Formula; System; Method; Remark; ⁶⁷Zn C_Q [MHz]
amorphous phase of InGaZnO4 (270 K/ps quench); "Zn atom (bonded to 4 O; 3.23 Å from the defect) at an O vacancy (charge +2; the missing O was bonded to 1 In, 1 Ga and 2 Zn; nearest metals In at 2.4 Å, Zn at 2.4 Å, Ga at 2.6 Å, Zn at 3.0 Å and Zn at 3.2 Å)"; LAK on r2SCAN geometries; "such values missed their lab check; a learned potential made the glass"; -20.6